Calculated properties

| compound | space group | functional | remark | enthalpy of formation [eV atom⁻¹] |
|---|---|---|---|---|
| K2MnH5 | P4/mmm | GGA-PBEsol | not the ground state | -0.1 |
| BiY3Se6 | Pm | r2SCAN+D3(BJ) | - | -1.7 |
| CaMgS2 | Cmcm | LDA | doubtful: it includes the strain energy of another functional's geometry | -1.9 |
| anti-PbCl2-type Rb2Te | - | SCAN+rVV10 | - | -1.2 |